Simulation summary

transition-state theory on optB88-vdW//r²SCAN+rVV10 run on clean W(110) surface, reaction OctSH → C8H17S* + H* (by C-H scission; OctSH = 1-octanethiol), 1.48 nm² supercell, gas pressure 10 Pa (remark: r2SCAN+rVV10 missed its lab check on sticking probabilities; crowded by its periodic images; with estimated vibrations) finished: log10 of the rate constant of the reaction from the adsorbed state in s⁻¹ (250 °C) = 4.4
PBEsol ΔSCF on r²SCAN+rVV10 geometries run on bare Ru(0001), Si atom (bonded to 3 Ru of the surface) of the adsorbed product of the step SiH2* → SiH* + H* (earlier: SiH4 dissociates at its bond to H, then the fragment gives H to the face), coverage 0.99 per nm² (remark: its lab check passed, but had no case like this; one H had left the Si atom beforehand, which the equation doesn't show; the product may have lower forms) finished: core-level Si 2p3/2 binding energy (from the Fermi level, calibrated to one measured line) = 98.70 eV
RPBE//rev-vdW-DF2 run on Al3Ta (I4/mmm), (103) surface, outer planes as cut: Al/Al/Al/Ta at depths of 0.0/0.6/1.1/1.7 Å, axes: 3.8 × 3.8 × 8.6 Å (remark: not checked against measurements) finished: surface energy (at mid-range chemical potentials) = 1.53 J/m²
rev-vdW-DF2 run on bare Mo(110) surface, ordered monolayer of the phosphonic acid C10H6F17O3P (R-PO(OH)2 → RPO3* + H2, R = 1H,1H,2H,2H-perfluorodecyl), Γ = 2.86 molecules nm⁻², 1/cell (remark: this kind of calculation missed its lab check; such tilts were far too large) finished: tilt of the tails from the surface normal = 49 degrees
ωB97M-V//ωB97X-D3(BJ) run on gaseous SiOCl(OH), name: chloro(hydroxo)oxosilicon finished: change in the cation's energy on relaxing from the neutral's geometry = -0.59 eV, change in the anion's energy on relaxing from the neutral's geometry = -1.04 eV
LAK ΔSCF on r²SCAN geometries run on amorphous InGaZnO4, O atom (of a hydroxyl; neighbours Ga at 1.89 Å (which has 5 O), In at 2.08 Å (5 O); H at 1.013 Å; 1.01 Å from the defect) at interstitial H (charge +1; as a hydroxyl; nearest metals Ga at 2.5 Å, In at 2.6 Å, In at 2.7 Å, In at 2.9 Å and Ga at 2.9 Å) (remark: a learned potential made the glass; includes a lasting rearrangement of the glass; without the cell's charged background, about 0.2 eV higher per unit of positive charge) finished: core-level O 1s binding-energy shift (relative to its element's mean in the defect-free film) = 1.08 eV
RPBE//rev-vdW-DF2 run on reaction 55/14 Ni2Si(s) + NiCl2(g) → 2/7 Ni31Si12(s) + 1/2 SiCl4(g) (remark: this method missed its lab check, putting depositions too far uphill) finished: electronic reaction energy = -1.92 eV, reaction free energy with each gas at 1 bar (200 °C) = -1.41 eV, reaction free energy with each gas at 1 bar (300 °C) = -1.31 eV, reaction free energy with each gas at 1 bar (400 °C) = -1.21 eV
rev-vdW-DF2 with spin-orbit coupling run on stack of MoS2, MoS2 and WS2 (bottom to top) in AbA BcB CbC stacking, stacking listed bottom to top, anions in uppercase, layers strained to a common in-plane lattice constant (remark: not checked against measurements) finished: valence band maximum relative to the vacuum above (at Γ) = -5.543 eV, share of the valence band maximum on layer 1 from the bottom = 14 %, share of the valence band maximum on layer 2 from the bottom = 55 %, share of the valence band maximum on layer 3 from the bottom = 31 %, conduction band minimum relative to the vacuum above (at 0.53 of the way from Γ to K) = -4.494 eV, share of the conduction band minimum on layer 1 from the bottom = 50 %
rev-vdW-DF2//r²SCAN+rVV10 run on methylated a-SiO2 (SiOCH model) with 2.8 Si-CH3 and 1.4 OH per nm², reaction O-H* + Ru(tmm)(CO)3 → O-Ru(CO)3(tmm·H)* (Ru(tmm)(CO)3 = tricarbonyl(trimethylenemethane)ruthenium) at a full inhibitor layer of butyltrihydroxysilane (bound by Si(nBu)(OH)3 → SiC4H11O3* + H*; 2.8 per nm²), A = 1.45 nm² per cell (remark: not checked against measurements; one patch of a glass that a learned potential made; the slab may have a lower form) finished: reaction energy (from the separated reactants to the adsorbed products) = 1.10 eV
r²SCAN run on amorphous oxide with a metal composition of In:Ga:Zn = 1:2:1, O atom (bonded to 2 Ga and 2 Zn; 3.35 Å from the defect) at an O vacancy holding one H (charge -1; as H on metal; the missing O was bonded to 3 Ga; nearest metals In at 1.6 Å, Zn at 1.7 Å, In at 2.6 Å, Ga at 2.7 Å and Zn at 3.9 Å) (remark: not checked against measurements; a learned potential made the glass; metals trap two of the electrons, and in HSE06 such forms are almost never as stable as charge +1; without the cell's charged background, about 0.2 eV higher per unit of positive charge; with the core hole its sign may differ) finished: initial-state O 1s binding-energy shift (relative to its element's mean in the defect-free film) = 0.40 eV, initial-state O 1s binding-energy shift (relative to the same atom without the defect) = -0.18 eV
rev-vdW-DF2 run on Ta(NH2)(HI)I4* on the N-terminated ε-TaN(10-11) surface (remark: some starts fell apart, so it may be short-lived) finished: net Bader charge on the adsorbate = -0.95 e, work function change on adsorption (one adsorbate per 1.12 nm²) = 0.03 eV, highest harmonic wavenumber of the adsorbate = 3301 cm-1
rev-vdW-DF2//r²SCAN+rVV10 run on amorphous Si3N4 surface with 4.3 NH2 nm⁻² and 4.3 NH nm⁻², (cyclopentadienyl)trimethoxohafnium adsorbed, A = 1.16 nm² per cell (remark: not checked against measurements; one patch of a glass that a learned potential made; the slab has a lower form) finished: molecular adsorption energy (negative if bound) = -1.03 eV
r²SCAN-D4//ωB97X-D3(BJ) run on gaseous TaCl(OEt)⁺, triplet, cation of: chloro(ethoxo)tantalum (remark: the singlet is spin-contaminated, so the true gap is probably about twice this; a ground state's spin is unsure) finished: electronic energy of the singlet relative to the triplet = 0.12 eV
r²SCAN+rVV10 run on single Rh atom adsorbed on clean GaN(10-10) (remark: this method missed its lab check on metal adatoms) finished: adsorption energy from the free atom (negative if bound) = -3.145 eV
r²SCAN+rVV10 run on short-circuited SrRuO3/PbTiO3/SrRuO3 (001) capacitor with a tetragonal P4mm film and SrO-terminated electrodes, 17 cation planes thick, ending in TiO2, cubic perovskite SrRuO3 strained to fit the film, abrupt single-domain model, with Al in place of all the outermost cations at its top interface, polarized toward the top interface (remark: not checked against measurements; carriers spilled into the film in r2SCAN+rVV10, so barriers and fields reflect a pinned band edge, not the interface) finished: out-of-plane polarization in the film's middle as a share of the bulk's = 85 %
PBEsol ΔSCF on r²SCAN+rVV10 geometries run on clean Co(0001) surface, C atom (bonded to 2 H, C and S) of intact adsorbed EtSH, θ = 1.19 nm⁻² (remark: not checked against measurements; at best metastable, as a reacted form is lower) finished: core-level C 1s binding-energy shift (relative to C bonded to 2 H, C and S in gaseous EtSH, after adding the adsorbate-free surface's work function) = -1.39 eV
r²SCAN run on amorphous ternary oxide containing gallium and zinc in a mole ratio of 1 to 5, Ga atom (neighbours O at 1.84, 1.85 and 1.85 Å; nearest metal Zn at 3.13 Å; 1.65 Å from the defect) with the most spin in its sphere at an O vacancy (charge +1; the missing O was bonded to 2 Ga and 1 Zn; nearest metals Ga at 1.6 Å, Ga at 1.9 Å, Zn at 2.2 Å, Zn at 3.0 Å and Zn at 3.4 Å) (remark: not checked against measurements; a learned potential made the glass; the structure isn't a minimum in HSE06; this method's Ga and In couplings were 30 to 70% too small in two measured radicals; the isotropic part lacks core polarization; this form is never the stable one in HSE06) finished: isotropic ⁶⁹Ga hyperfine coupling = 1053 MHz, principal ⁶⁹Ga hyperfine value (smallest in size) = 992 MHz, principal ⁶⁹Ga hyperfine value (middle in size) = 996 MHz, principal ⁶⁹Ga hyperfine value (largest in size) = 1172 MHz
r²SCAN+rVV10 run on bilayer of WSSe (S-W-Se from the bottom) on WSSe (Se-W-S from the bottom) in AbA CbC stacking, site letters run upward through the stack, cations lowercase and anions uppercase (remark: not checked against measurements) finished: energy relative to AbA BaB stacking = 12.70 meV per unit cell, interlayer spacing between the facing atomic planes = 3.144 Å, interlayer shear mode of rigid layers = 13.0 cm-1, interlayer breathing mode of rigid layers = 25.2 cm-1
r²SCAN+rVV10 run on wurtzite Al0.67Sc0.33N with Mg on 8.33% of the cation sites and Hf on 8.33% of the cation sites, stress-free, one quasi-random Al24Sc16Hf4Mg4N48 cell, single domain (remark: not checked against measurements) finished: elastic constant C11 = 284 GPa, elastic constant C12 = 155 GPa, elastic constant C13 = 137 GPa, elastic constant C33 = 140 GPa, elastic constant C44 = 107 GPa
r²SCAN+rVV10 run on bare Ge(100), with buckled dimers (p(2×2)), Ge atom (in GeH3; bonded to 3 H, and to Ge of the surface) of reacted GeH4 (split into GeH3 (on Ge) and H (on Ge)), coverage 0.78 per nm² (remark: other products may be lower) finished: shortest bond length Ge-H = 1.52 Å, longest bond length Ge-H = 1.53 Å, bond length Ge-Ge (to the surface) = 2.42 Å, height above the adsorbate-free surface's top heavy atom = 1.9 Å
rev-vdW-DF2 run on the reaction NH3* + I* → NH2* + HI* on Si-terminated tetragonal MoSi2(112) (remark: this method missed its lab check; a lower minimum lies just before the saddle) finished: activation barrier from the separately adsorbed reactants = 1.25 eV
B3LYP-D4/C-PCM run on second transition state in the aqueous cleavage of the B-O bond of B(OH)F-OSi(OH)3 (a cluster model of borosilicate glass) by HF, 3 further explicit waters, etchant at 1 mol/L, associative path; at this point: H transfer finished: B-O distance (bond to the leaving group) = 1.541 Å, magnitude of the imaginary frequency = 471 cm-1
ωB97M-V/C-PCM//B3LYP-D4 run on the aqueous cleavage of the Si-N bond of SiF3-NH2 (a cluster model of silicon nitride) by OH⁻, 3 further explicit waters, etchant at 1 mol/L, associative path (remark: this method missed its lab check; ωB97M-V's Si-N barriers are far below those from measured etch rates) finished: Gibbs energy barrier at 25 °C (largest rise from the reactants or any minimum reached first) = 38.0 kJ/mol, log10 of the Eyring rate per bond in s⁻¹ (25 °C, 1 mol/L of etchant) = 6.1
rev-vdW-DF2 run on O2 on the Si-terminated C49-TiSi2(021) surface (a < c < b) (remark: this method missed its lab check; some starts fell apart, so it may be short-lived) finished: adsorption energy (negative if bound) = -2.81 eV, formation energy (against H2O(g) and H2(g)) = 2.04 eV